1. wurtzite CdS (P63mc), I on S's site: r2SCAN+rVV10 Bader charge of the I atom (defect charge +1) -0.44 e